| Compound | Symmetry | Method | Electron effective mass [m₀] |
|---|---|---|---|
| Cd2SSe | Cm | GLLB-SC | 0.13 |